second transition state for Zn–Te bond cleavage in Zn(OH)(H2O)2-TeH (ZnTe cluster model) by HBr in aqueous solution, 3 further explicit waters, etchant at 1 mol/L, its parts already together, a path on which the metal first binds the new group; at this point: Zn-Te breaks
functional: ωB97M-V/SMD//B3LYP-D4
Zn-Te Wiberg bond order (bond to the leaving group): 0.08
intrinsic atomic orbital charge on the central Zn: 1.49 e
intrinsic atomic orbital charge on the leaving Te: -0.79 e

TS-1 of the aqueous oxidation of the Zn–Te bond of Zn(OH)(H2O)2–TeH (cluster representing ZnTe) by Br2, 3 further explicit waters, etchant at 1 mol/L, multistep oxidation; at this point: Te-Br forms
functional: ωB97M-V/SMD//B3LYP-D4
Zn-Te Wiberg bond order (bond to the leaving group): 0.41
intrinsic atomic orbital charge on the central Zn: 1.43 e
intrinsic atomic orbital charge on the leaving Te: -0.67 e